| formula | system | theory | remark | defect-induced initial-state ΔE_B(Ta 4f) for one atom at a distance of 1.8 Å from the defect center [eV] | defect-induced initial-state ΔE_B(Al 2p) for one atom at a distance of 1.9 Å from the defect center [eV] | defect-induced initial-state ΔE_B(Al 2p) for one atom at a distance of 2.1 Å from the defect center [eV] | defect-induced initial-state ΔE_B(O 1s) for one atom at a distance of 2.7 Å from the defect center [eV] | defect-induced initial-state ΔE_B(O 1s) for one atom at a distance of 2.8 Å from the defect center [eV] | defect-induced O 1s XPS binding energy shift in the initial-state approximation for the one atom of the lower-valued of 2 types located 2.9 Å from the center of the defect [eV] |
|---|---|---|---|---|---|---|---|---|---|
| TaN(001)/a-Al2O3/TaN(001) (+4.8 O/nm²) | C on O's site (2.1 Å into the amorphous Al2O3 from the electrode's outer plane; nearest its centre are C at 0.0 Å, Ta at 1.8 Å and Al at 1.9 Å) in a stack | PBEsol on r2SCAN geometries | atoms' shifts narrowly missed their lab check; one small model of the interface; the stack has a lower, rebuilt form | -1.64 | -0.71 | -0.13 | -0.33 | -0.13 | -0.01 |